Computed values

Formula; Symmetry; Case; Theory; Remark; Result
HgZnSe2; P3m1; -; DFT (r2SCAN); -; volume per atom 26.1 Å^3/atom
In6SbBi5; Pmm2; -1% biaxial strain in the (001) plane; DFT (PBE); -; "energy difference ΔE with respect to the unstrained lattice 0.914 meV atom⁻¹; half-trace of the in-plane stress tensor (compression negative) -0.562 GPa"
Sn3GeSi2N8; Pm; -1% biaxial strain in the (001) plane; DFT (PBE); -; "a-axis length 8.250 Å; b-axis length 3.175 Å; lattice parameter c 8.404 Å; density 5.117 g/cc; average nearest-neighbour interatomic distance 1.850 Å; minimum distance from Si to its nearest neighbors 1.739 Å"
Ta₄GeAlC₂; P6̄m2; -; LAK; doubtful: it includes the strain energy of another functional's geometry; E_form -0.50 eV atom⁻¹